First-principles data

TaV5Rh2 (space group P-4m2); r2SCAN+SOC; density of states within about 0.2 eV of the Fermi level 0.705 states/eV per atom
sodalite-type Sr4Al6O12Te; DFT-PBEsol; calculated band gap 2.75 eV
Ca2RhCuGa (space group Imm2), at 1.5 gigapascals; DFT (r2SCAN); lowest optical phonon at the zone centre (negative if imaginary) 105.1 cm⁻¹
La3Tl3S3TeSe2 (space group Cm); DFT (r2SCAN); static dielectric constant 21.2